Calculated properties

With HSE06, we obtain for hexagonal BiPO4 (P3121) a theoretical minimum direct band gap of 5.90 eV.
Calculations on CsH5NaRh (Pmm2, no. 25) with r2SCAN yield a theoretical minimum direct band gap of 1.09 eV.